Calculated properties

RPBE gives CaYScTe2Se2 (P2/m) (remark: doubtful: it includes the strain energy of another functional's geometry) an E_mix (ref. CaY2Te2Se2 and CaSc2Te2Se2, both P2/m) of 9.416 meV/atom.